Simulation summary

| crystal | space group | system | method | effective mass of electrons [m_0] |
|---|---|---|---|---|
| CrAlO2Cl2 | Pmm2 | [010] axis strained uniaxially by -1.5% | SCAN | 1.69 |